Computed values

| compound | space group | functional | electron density of states mass [m_e] | effective density of conduction states at 300 K [per cm³] | distance to the next conduction band of its spin [eV] | distance to the conduction bottom of the other spin [eV] | hole mass [m_e] | hole density of states mass [m_e] |
|---|---|---|---|---|---|---|---|---|
| Sr3ZnIrO6 (strontium zinc iridium oxide) | C2/c | r²SCAN | 4.5 | 2.4e+20 | 0.01 | 2.25 | 2.5 | 1.9 |